| Formula | Symmetry | Functional | Drude plasma frequency [eV] | r.m.s. Fermi speed [×10⁵ m/s] | Resistivity–mean free path product (ρλ) [×10⁻¹⁶ Ω m²] | Smallest principal plasma frequency [eV] | Highest plasma frequency ωp in any direction [eV] | ρ0λ along the best axis [×10⁻¹⁶ Ω m²] |
|---|---|---|---|---|---|---|---|---|
| Ag5 Cl12 U1 | P-1 | r2SCAN+rVV10 | 0.34 | 0.89 | 435 | 0.15 | 0.53 | 196 |
| Cu1 O1 Pd1 Se1 | P4/nmm | DFT (r2SCAN) | 3.39 | 4.34 | 18.8 | 3.34 | 3.41 | 18.2 |
| ordered AgIn0.25Ga0.75 | Imm2 | DFT (r2SCAN) | 6.75 | 9.88 | 11.3 | 5.57 | 7.51 | 9.17 |
| Al1 Fe3 | Immm | DFT (r2SCAN) | 5.83 | 6.13 | 10.4 | 5.58 | 6.10 | 9.27 |
| Pt6Ge5 | P21/m | DFT (r2SCAN) | 3.16 | 6.06 | 31.7 | 2.09 | 4.25 | 19.1 |
| SrSc2S3 | P-3m1 | DFT (r2SCAN) | 3.17 | 4.44 | 24.6 | 1.44 | 3.75 | 17.9 |
| Co1 Mo1 Ni1 | Imm2 | DFT (r2SCAN) | 3.42 | 2.78 | 13.9 | 3.15 | 3.80 | 10.7 |
| Al2 Au5 Ca1 | Immm | DFT (r2SCAN) | 5.78 | 9.03 | 13.6 | 5.39 | 6.26 | 11.5 |
| Fe2Sn | Pnma | DFT (r2SCAN) | 4.55 | 3.82 | 12.9 | 4.33 | 4.92 | 11.9 |
| As1 Ba6 Cl3 Te2 | C2/m | r2SCAN+rVV10 | 2.90 | 5.66 | 34.0 | 2.80 | 2.95 | 32.3 |
| IrPtAl2 | P4/mmm | DFT (r2SCAN) | 6.14 | 8.53 | 11.7 | 3.91 | 7.00 | 8.83 |
| Co2 Ge1 Ni1 | P4/mmm | DFT (r2SCAN) | 2.76 | 3.21 | 22.1 | 2.58 | 3.10 | 19.2 |